compound, symmetry, case, theory, net spin magnetisation per cell [Bohr magnetons], maximum site-projected spin moment [Bohr magnetons]
KNa2BN2, I4/mmm, "Pb_Na center, substituted fraction x = 1/10", LAK, 1, 0.425